Simulation summary

Calculations on InNi$_2$Ag$_3$ (P$\bar{6}$m2) (+2% biaxial strain in the (0001) plane) with r2SCAN yield a lattice strain Δd/d$_0$ of the (0001) planes of -1.808 %.